DFT results

Task: estimate the r²SCAN+SOC result for ZnCu2Pd9 (P4/mmm).
Answer: electronic DOS in a window of about ±0.4 eV centered on the Fermi energy 0.861 states/eV per atom

Task: estimate the HSE03 result for SnMn2F6(11-20) surface (P-31m) (11.1 Å slab).
Answer: ionization potential (IP) 6.38 eV

Task: estimate the PBEsol result for Ga2In3As4Sb (R3m).
Answer: average volume per atom 27.2 Å3/atom

Task: estimate the mTASK result for SnHf2N4 (Cmcm).
Answer: hole effective mass (harmonic mean over directions) 0.468 m_0